Computed values

Calculations on Cu4HfSe4 [R3m] with r2SCANh yield a formation enthalpy of -0.64 eV per atom.

With DFT-HSE06, we obtain for triclinic Cs₂Nd₂(SeO₃)(TeO₃)I₄ [P1, No. 1] (remark: 4f levels left out) a computed energy band gap of 4.06 eV.

With r2SCAN+D4, we obtain for trigonal Pt₅Te₆ (11-22) [P-31c, No. 163] a surface energy γ of 0.50 J/m².

Calculations on rhombohedral magnesium hexafluorogermanate [R-3, No. 148] (temperature: 300) with DFT-r2SCAN yield a highest principal lattice thermal conductivity (LTC) at 300 K from an r2SCAN phonon BTE calculation of 9.52 W m-1 K-1, an average LTC at 300 K excluding isotope scattering, from r2SCAN Boltzmann transport calculations of 7.92 W m-1 K-1, a four-phonon (4ph) share of scattering among the phonons responsible for heat transport at 300 K from the Peierls–Boltzmann equation in r2SCAN of 13.0 %, a Λ at κ_cum/κL = 0.5 (r2SCAN phonon BTE, 300 K) of 27.7 nm, an a-axis lattice thermal conductivity at 300 K (r2SCAN, phonon BTE) of 7.04 W m-1 K-1 and a κL along b at 300 K (r2SCAN, phonon BTE) of 7.04 W m-1 K-1.